DFT results

compound & case & functional & remark & net Mo growth per cycle (100 °C) [atoms/nm²] \\
\hline
thermal ALD of Mo on Mo(110) using MoOCl$_4$ and N$_2$H$_4$ & doses: 10 Pa for 2 s then 100 Pa for 10 s, with 5 s purges & a mean-field microkinetic model on rev-vdW-DF2 (worse than guessing on published processes) & this model missed its lab check; saturation is unsure, as dense layers rebuild the surface; no growth of Mo, with solid MoN favoured; that may be false, as this functional puts deposition too far uphill; not yet steady & 0.00 \\